First-principles data

4Hc-tantalum(IV) selenide [P6$_3$mc] / r2SCAN+rVV10 / mean Bader charge (Ta): 1.64 e / mean Bader charge (Se): -0.82 e
AlCo$_4$Se$_8$ [F-43m] / r2SCAN meta-GGA / mean Bader charge (Co): 0.59 e / mean Bader charge (Al): 2.18 e / mean Bader charge (Se): -0.57 e
Ba$_3$Fe$_2$O$_{21}$Ta$_6$ [C2/c] / r2SCAN+U / mean Bader charge (Ba): 1.68 e / mean Bader charge (Fe): 1.97 e / mean Bader charge (Ta): 3.02 e / mean Bader charge (O): -1.29 e
shandite-type Ni$_3$S$_2$Tl$_2$ / r2SCAN meta-GGA / mean Bader charge (Ni): 0.24 e / mean Bader charge (Tl): 0.37 e / mean Bader charge (S): -0.73 e
Gd$_7$Rh$_3$ [P6$_3$mc] / r2SCAN meta-GGA / mean Bader charge (Gd): 0.95 e / mean Bader charge (Rh): -2.22 e
Cs$_2$Pd$_3$S$_6$Th [Fmmm] / r2SCAN+rVV10 / mean Bader charge (Cs): 0.83 e / mean Bader charge (Pd): 0.27 e / mean Bader charge (Th): 2.30 e / mean Bader charge (S): -0.80 e
CoCuS$_4$Si [Imma] / r2SCAN meta-GGA / mean Bader charge (Cu): 0.57 e / mean Bader charge (Co): 0.81 e / mean Bader charge (Si): 2.48 e / mean Bader charge (S): -0.96 e
AuKO$_2$Rb$_2$ [Pnnm] / r2SCAN+rVV10 / mean Bader charge (Rb): 0.78 e / mean Bader charge (K): 0.82 e / mean Bader charge (Au): 0.08 e / mean Bader charge (O): -1.23 e
AcAl(PO4)2 [C2/m] / r2SCAN meta-GGA / mean Bader charge (Al): 2.63 e / mean Bader charge (Ac): 2.44 e / mean Bader charge (P): 3.90 e / mean Bader charge (O): -1.61 e
C$_{18}$H$_{18}$N$_2$O$_2$ [P-1] / r2SCAN+rVV10 / mean Bader charge (C): 0.18 e / mean Bader charge (H): 0.11 e / mean Bader charge (O): -1.25 e / mean Bader charge (N): -1.32 e
Au$_5$Ge$_3$Sr$_4$ [Cm] / r2SCAN meta-GGA / mean Bader charge (Sr): 1.42 e / mean Bader charge (Au): -0.90 e / mean Bader charge (Ge): -0.39 e
AgPtRhSn [F-43m] / r2SCAN meta-GGA / mean Bader charge (Rh): -0.34 e / mean Bader charge (Pt): -0.70 e / mean Bader charge (Ag): 0.13 e / mean Bader charge (Sn): 0.91 e